Calculated properties

Within MS1, Ir4Ni5 [I4/mmm] is found to have a density of states within about 0.4 eV of the Fermi level of 1.330 states/eV per atom.